crystal & symmetry & case & experimental value & theory & remark & result \\
\hline
Ba$_{2}$HfTiO$_{6}$(210) surface & Fm$\bar{3}$m, No. 225 & - & - & r2SCAN & - & surface energy γ 1.29 J m⁻² \\
KTi₆Sb₈ & P6/mmm & (0001) facet & - & r2SCAN+rVV10 & - & surface energy γ 0.22 J m⁻² \\
zinc oxide & Immm, No. 71 & - & ZnO (phase not stated): band gap = 3.37 eV (direct, bulk, approximate) & HSE06 & - & computed band gap E$_{g}$ 2.40 eV \\
RbNaGe$_{2}$O$_{5}$(001) surface & P2$_{1}$, No. 4 & - & - & r2SCAN & - & VBM depth below vacuum 4.45 eV \\
orthorhombic Sb2Se3 & Pnma & - & - & r2SCAN+rVV10 & - & G-modulus 14 GPa; E-modulus 36 GPa \\
Y$_{12}$O$_{12}$(CN$_{2}$)$_{4}$TeSe & P$\bar{3}$m1, No. 164 & - & - & r2SCAN & - & V/N 15.0 Å^3/atom \\
Ti$_{4}$N$_{5}$ & P$\bar{1}$, No. 2 & - & - & r2SCAN & - & G-modulus 161 GPa; E-modulus 395 GPa \\
CaPd$_{2}$As$_{2}$(021) surface & Pccn, No. 56 & - & - & r2SCAN & - & surface energy γ 0.69 J m⁻² \\
LuSc$_{22}$MoSe$_{24}$S$_{24}$ & P1, No. 1 & - & - & HSEsol & - & formation energy per atom -1.67 eV atom⁻¹ \\
Bi2V2WMoO14 & P-1 & - & - & HSE06 & - & computed min. direct gap 3.29 eV; bandgap calculated with spin–orbit coupling (SOC) 3.04 eV \\
Li3Ba2AgTe4 & P-3m1 & - & - & r2SCAN+rVV10 & - & magnetization M 0.00 μ_B/atom \\
Na$_{2}$Ba$_{3}$Ca$_{5}$B$_{6}$N$_{12}$(10$\bar{1}$) surface & P$\bar{1}$, No. 2 & - & - & r2SCAN & - & surface energy γ 0.96 J m⁻² \\
ZrSn$_{2}$ & Fddd, No. 70 & - & - & r2SCAN & - & volumetric mass density 7.97 g cm⁻³; decomposition energy (negative if stable) -42 meV per atom; D(E$_{F}$) 0.34 per eV per atom \\
Hf$_{3}$NbC$_{4}$(100) surface & Pm$\bar{3}$m, No. 221 & - & - & the study of adsorption in HSE06 (starting from r2SCAN's structures) & on one of two sides that nearly tie & E$_{ad}$ of H using HSE06 -0.38 eV \\
CuSc$_{4}$Ta$_{7}$O$_{24}$ & P2, No. 3 & - & - & HSE06 & - & computed band gap E$_{g}$ 2.61 eV \\
SbB$_{3}$N$_{3}$Br$_{3}$ & Pmn2$_{1}$, No. 31 & - & - & r2SCAN+rVV10 & - & V/N 20.6 Å^3/atom \\
TiV$_{2}$Tc$_{2}$ & I4/mmm, No. 139 & - & - & r2SCAN & - & formation energy per atom -0.48 eV atom⁻¹ \\
In3Hf6N4 & P-6m2 & - & - & r2SCAN & - & V/N 15.9 Å^3/atom \\
RhPdGa$_{2}$ & P4/mmm, No. 123 & - & - & r2SCAN & - & V/N 14.1 Å^3/atom \\
ZnGa2SiAs4 & I-42m & - & - & r2SCAN, without spin-orbit coupling, at 300 K & - & electron effective mass for density of states calculations 0.29 m_0; hole density-of-states effective mass 0.62 m_0 \\
Al$_{3}$TaN$_{4}$(10$\bar{1}$2) surface & P6$_{3}$mc, No. 186 & - & - & r2SCAN & may be polar & surface energy γ 2.34 J m⁻² \\
Li$_{2}$Mo$_{3}$Te$_{4}$ & P$\bar{1}$, No. 2 & - & - & r2SCAN+rVV10 & - & volumetric mass density 6.72 g cm⁻³; decomposition energy (negative if stable) 24 meV per atom; E$_{coh}$ 4.03 eV atom⁻¹ \\
Pr$_{4}$Ru$_{3}$Rh$_{12}$Hg$_{9}$B$_{8}$ & Cmmm, No. 65 & - & - & r2SCAN & - & V/N 16.3 Å^3/atom \\
Mg7Al2W4Mo4N18H2 & P-3m1 & - & - & HSE06 & - & computed min. direct gap 0.77 eV; bandgap calculated with spin–orbit coupling (SOC) 0.77 eV \\
MgPt$_{4}$Zn$_{11}$(101) surface & P4/mmm, No. 123 & slab: large & - & RPBE & - & E$_{ads}$(C) from RPBE 3.61 eV; E$_{ads}$(O) from RPBE -0.39 eV; RPBE adsorption energy of C relative to that of O 3.99 eV \\
Cu$_{2}$CdSiSe$_{4}$ & P$\bar{4}$2m, No. 111 & - & - & r2SCAN+rVV10 & - & volumetric mass density 5.46 g cm⁻³; decomposition energy (negative if stable) 41 meV per atom; E$_{coh}$ 3.57 eV atom⁻¹ \\
ZnGa$_{19}$Nb$_{4}$PO$_{40}$ & P1, No. 1 & - & - & HSE06 & - & computed band gap E$_{g}$ 1.80 eV \\
Hf$_{3}$Pt$_{3}$CuInSn$_{2}$ & Imm2, No. 44 & - & - & r2SCAN & - & G-modulus 57 GPa; E-modulus 153 GPa \\
CsLiB$_{2}$C$_{14}$ & Pmma, No. 51 & - & - & r2SCAN & - & G-modulus 74 GPa; E-modulus 184 GPa \\
IrGa & C2/m & - & - & r2SCAN & - & incompressibility 238 GPa \\
CuIn2(AsF6)F8 & P-1 & - & - & HSE06+D3 & - & formation energy per atom -2.18 eV atom⁻¹ \\
Sc$_{5}$Zr$_{2}$Ta$_{3}$Os$_{10}$(11$\bar{2}$3) surface & R3m, No. 160 & - & - & r2SCAN & - & surface energy γ 2.92 J m⁻² \\